Formula; Case; Functional; Remark; Result
the aqueous cleavage of the Ge-H bond of GeH2(SiH3)-H (a cluster model of SiGe) by F⁻ with NH4⁺; 3 further explicit waters, etchant at 1 mol/L, its parts already together, direct path with no adduct; ωB97M-V/C-PCM//B3LYP-D4; "this method missed its lab check; the change with temperature is unreliable; ωB97M-V's barriers for Ge and SiGe are far above those from measured etch rates"; log10(k_Eyring/s⁻¹) per bond at 80 °C with 1 mol/L pre-associated etchant -10.1
the aqueous cleavage of the Si-Si bond of SiH3-SiH3 (a cluster model of silicon) by HF; 2 further explicit waters, etchant at 1 mol/L, associative path; ωB97M-V/C-PCM//B3LYP-D4; "this method missed its lab check; the change with temperature is unreliable"; log10 of the Eyring rate constant per bond (s⁻¹) at 80 °C and 1 M etchant -8.7
aqueous-phase scission of the germanium–silicon bond in Ge(SiH3)(OH)2-SiH3 (a molecular model for SiGe) by the OH⁻ ion; 1 additional explicit water molecule(s), etchant 1 mol/L, associative pathway; r2SCAN-D4/SMD//B3LYP-D4; "this method missed its lab check; the change with temperature is unreliable; with so few waters the barrier may be far off; ωB97M-V's barriers for Ge and SiGe are far above those from measured etch rates"; log10 of the Eyring rate constant per bond (s⁻¹) at 80 °C and 1 M etchant 2.5
the aqueous cleavage of the Si-N bond of Si(NH2)(OH)2-NH2 (a cluster model of silicon nitride) by HF2⁻ with NH4⁺; 3 further explicit waters, etchant at 1 mol/L, its parts already together, associative path; PBE0-D3(BJ)/SMD//B3LYP-D4; "this method missed its lab check; the change with temperature is unreliable; ωB97M-V's Si-N barriers are far below those from measured etch rates"; log10(k_Eyring/s⁻¹) per bond at 80 °C with 1 mol/L pre-associated etchant 8.2
aqueous cleavage of the Si-H bond of Si(OSiH3)2(SiH3)-H (a cluster model of silicon's native oxide) by HF with H3O⁺; 3 additional explicit water molecules, 1 M preassociated etchant, associative pathway; PBE0-D3(BJ)/SMD//B3LYP-D4; "this method missed its lab check; the change with temperature is unreliable"; log10(k_Eyring/s⁻¹) per bond at 80 °C with 1 mol/L pre-associated etchant -0.8
aqueous oxidation of the Si-B bond of Si(OH)3-BH3⁻ (a cluster model of boron-doped silicon) by HO2⁻; 3 additional explicit water molecules, 1 M etchant, single-step oxidation; PBE0-D3(BJ)/SMD//B3LYP-D4; "this method missed its lab check; the change with temperature is unreliable; continuum solvation is poor at so high a charge"; log10 of the Eyring rate constant per bond (s⁻¹) at 80 °C and 1 M etchant 0.1
the aqueous cleavage of the Si-N bond of Si(NH2)2F-N(SiH3)2 (a cluster model of silicon nitride) by OH⁻ with N(CH3)4⁺; 3 further explicit waters, etchant at 1 mol/L, its parts already together, associative path; LC-ωPBE-D3(BJ)/SMD//B3LYP-D4; "this method missed its lab check; the change with temperature is unreliable; ωB97M-V's Si-N barriers are far below those from measured etch rates"; log10(k_Eyring/s⁻¹) per bond at 80 °C with 1 mol/L pre-associated etchant 4.1
H3PO4-assisted Si-Ge hydrolysis step in aqueous etching of SiGe (modeled by the SiH(GeH3)2-GeH3 cluster); 3 extra explicit H2O, [etchant] = 1 M, direct route, no adduct; PBE0-D3(BJ)/SMD//B3LYP-D4; "this method missed its lab check; the change with temperature is unreliable; ωB97M-V's barriers for Ge and SiGe are far above those from measured etch rates"; "log10 of the Eyring rate constant per bond (s⁻¹) at 80 °C and 1 M etchant -8.5; log10 of the Eyring rate constant per bond (s⁻¹) at 160 °C and 1 M etchant -6.4"
the aqueous cleavage of the Ga-O bond of GaF2(H2O)-OGa(OH)2(H2O) (a cluster model of Ga2O3) by HF with H3O⁺; 3 further explicit waters, etchant at 1 mol/L, its parts already together, a path on which the metal first binds the new group; ωB97M-V/C-PCM//B3LYP-D4; "this method missed its lab check; the change with temperature is unreliable; the metal has fewer neighbors than in many solids, so may react far more easily than its film; the metal may hold too few waters; ωB97M-V's barriers on metals are below measured ones; forms with a further bridge, which can be much lower, were left out"; log10(k_Eyring/s⁻¹) per bond at 80 °C with 1 mol/L pre-associated etchant 3.5
Si–O bond cleavage of SiH(CH3)2–OSiH3 by HF together with H3O⁺ in aqueous solution (cluster model of a silylated oxide or low-k dielectric film); 3 extra explicit H2O, [preassociated etchant] = 1 M, direct route, no adduct; r2SCAN-D4/SMD//B3LYP-D4; "this method missed its lab check; the change with temperature is unreliable"; log10(k_Eyring/s⁻¹) per bond at 80 °C with 1 mol/L pre-associated etchant 0.9
breaking by OH⁻ in the presence of N(CH3)4⁺, in water, of the Si-Si bond of a corner SiF-Si on a ten-atom silicon cage capped with H (a (111)-face cluster model of silicon); 3 additional explicit water molecules, 1 M preassociated etchant, associative pathway; ωB97M-V/C-PCM//B3LYP-D4; "this method missed its lab check; the change with temperature is unreliable"; log10(k_Eyring/s⁻¹) per bond at 80 °C with 1 mol/L pre-associated etchant 5.2
aqueous SiH(SiH3)2-H + OH⁻ reaction (Si-H cleavage, Si cluster model); 2 additional explicit water molecules, 1 M etchant, associative mechanism; r2SCAN-D4/SMD//B3LYP-D4; "this method missed its lab check; the change with temperature is unreliable; rough, as its top isn't a saddle"; log10 of the Eyring rate constant per bond (s⁻¹) at 80 °C and 1 M etchant 4.5
Si-O scission of Si(CF3)(OH)2-OSiH3 by H2O aided by H3PO4 in water, modelling a low-k film or a silane-derived monolayer; 3 additional explicit water molecules, 1 M etchant, associative mechanism; PBE0-D3(BJ)/SMD//B3LYP-D4; "this method missed its lab check; the change with temperature is unreliable"; "log10 of the Eyring rate constant per bond (s⁻¹) at 80 °C and 1 M etchant 3.2; log10 of the Eyring rate constant per bond (s⁻¹) at 160 °C and 1 M etchant 2.7"
Ti–N bond-breaking step in wet etching of surface-oxidized titanium nitride by aqueous H2O2 (Ti(OH)3-NHTi(OH)3 cluster, no O–O scission); plus 3 explicit H2O, etchant conc. 1 M, route beginning with attachment of the incoming group to the metal; r2SCAN-D4/SMD//B3LYP-D4; "this method missed its lab check; the change with temperature is unreliable; the metal has fewer neighbors than in many solids, so may react far more easily than its film; the metal may hold too few waters; ωB97M-V's barriers on metals are below measured ones; forms with a further bridge, which can be much lower, were left out"; log10 of the Eyring rate constant per bond (s⁻¹) at 80 °C and 1 M etchant 8.7
the aqueous cleavage of the Ge-Si bond of Ge(OH)2-Si on an edge of a ten-atom cage cut from silicon and capped with H, as on a (100) face, with Si elsewhere (a cluster model of SiGe) by HF; 3 further explicit waters, etchant at 1 mol/L, associative path; r2SCAN-D4/SMD//B3LYP-D4; "this method missed its lab check; the change with temperature is unreliable; ωB97M-V's barriers for Ge and SiGe are far above those from measured etch rates"; log10 of the Eyring rate constant per bond (s⁻¹) at 80 °C and 1 M etchant -6.6
aqueous oxidation of the Si(OH)2-Si back bond at an edge site of an H-capped Si10 cluster modelling silicon (100), by H2O2 with F⁻; 3 additional explicit water molecules, 1 M preassociated etchant, stepwise oxidation; LC-ωPBE-D3(BJ)/SMD//B3LYP-D4; "this method missed its lab check; the change with temperature is unreliable"; log10(k_Eyring/s⁻¹) per bond at 80 °C with 1 mol/L pre-associated etchant -4.2
aqueous oxidation of the Si-B bond of SiH2(OH)-BH3⁻ (a cluster model of boron-doped silicon) by peracetic acid with HF; 3 additional explicit water molecules, 1 M preassociated etchant, single-step oxidation; ωB97M-V/C-PCM//B3LYP-D4; "this method missed its lab check; the change with temperature is unreliable; another of the molecules may react from a side branch more easily"; log10(k_Eyring/s⁻¹) per bond at 80 °C with 1 mol/L pre-associated etchant -2.5
Si(SiH3)3-H + H2O2 reaction (aqueous Si-H oxidation, cluster model of Si); 4 additional explicit water molecules, 1 M etchant, stepwise oxidation; LC-ωPBE-D3(BJ)/SMD//B3LYP-D4; "this method missed its lab check; the change with temperature is unreliable"; log10 of the Eyring rate constant per bond (s⁻¹) at 80 °C and 1 M etchant -13.1
combined attack of HF and H3O⁺ on an InCl2(H2O)-OIn(OH)2(H2O) cluster representing In2O3 with In–O bond rupture in aqueous medium; 3 more waters included explicitly, 1 mol dm⁻³ etchant with its components already associated, metal first takes up the new ligand; r2SCAN-D4/SMD//B3LYP-D4; "this method missed its lab check; the change with temperature is unreliable; the metal has fewer neighbors than in many solids, so may react far more easily than its film; the metal may hold too few waters; ωB97M-V's barriers on metals are below measured ones; forms with a further bridge, which can be much lower, were left out"; log10(k_Eyring/s⁻¹) per bond at 80 °C with 1 mol/L pre-associated etchant 6.7
B–O bond scission by HF(aq) in the B(OH)2-OSi(OH)3 cluster model of borosilicate glass; 1 additional explicit water molecule(s), etchant 1 mol/L, associative pathway; r2SCAN-D4/SMD//B3LYP-D4; "this method missed its lab check; the change with temperature is unreliable"; log10 of the Eyring rate constant per bond (s⁻¹) at 80 °C and 1 M etchant 2.5
wet-etch step in which OH⁻ breaks the Ge-Ge bond of Ge(OH)-Ge at a corner of a ten-atom germanium cluster terminated by H (cluster model of the (111) Ge face), in aqueous solution; 3 extra explicit H2O, [etchant] = 1 M, direct route, no adduct; r2SCAN-D4/SMD//B3LYP-D4; "this method missed its lab check; the change with temperature is unreliable; ωB97M-V's barriers for Ge and SiGe are far above those from measured etch rates"; log10 of the Eyring rate constant per bond (s⁻¹) at 80 °C and 1 M etchant 0.0
acid hydrolysis of the Al–O bond in the Al2O3 cluster model AlCl2(H2O)-OAl(OH)2(H2O) by aqueous H3O⁺; 3 additional explicit water molecules, 1 M etchant, hydrolysis; PBE0-D3(BJ)/SMD//B3LYP-D4; "this method missed its lab check; the change with temperature is unreliable; the metal has fewer neighbors than in many solids, so may react far more easily than its film; the metal may hold too few waters; ωB97M-V's barriers on metals are below measured ones; forms with a further bridge, which can be much lower, were left out"; "log10 of the Eyring rate constant per bond (s⁻¹) at 80 °C and 1 M etchant 8.5; log10 of the Eyring rate constant per bond (s⁻¹) at 160 °C and 1 M etchant 9.5"
the aqueous cleavage of the Si-O bond of Si(OH)3-OB(OH)2 (a cluster model of borosilicate glass) by H3PO4 with H3O⁺; 3 further explicit waters, etchant at 1 mol/L, its parts already together, associative path; PBE0-D3(BJ)/SMD//B3LYP-D4; "this method missed its lab check; the change with temperature is unreliable"; "log10(k_Eyring/s⁻¹) per bond at 80 °C with 1 mol/L pre-associated etchant 1.9; log10(k_Eyring/s⁻¹) per bond at 160 °C with 1 mol/L pre-associated etchant 1.6"